With mTASK, we obtain for a neutral native Mg interstitial in Na₂MgZrSe₄ in P2/m (32-atom supercell) a net spin magnetization integrated over the cell of 0.001 μ_B and a largest atomic spin magnetic moment of 0.013 μ_B.
With PBEsol+DMFT, we obtain for Mn substituting for Ni in MoNiAl₁₀ in R3̄ (sublattice concentration 1/4) a maximum dynamically screened moment of a d shell in the paramagnetic state of 0.472 μ_B and a largest instantaneous d-electron local moment of 2.071 μ_B.
With optB88-vdW, we obtain for VMoB2 in Pmc21 (remark: doubtful: it includes the strain energy of another functional's geometry) an enthalpy of mixing ΔH_mix from the Pnma end members VB and MoB of -21.27 meV atom⁻¹.
Calculations on the RuCoGa₂(110) surface in Fm3̄m (10.3 Å thick) with MGGAC yield a D(E) averaged from about 0.2 eV below to about 0.2 eV above E_F of 0.488 states/eV per atom.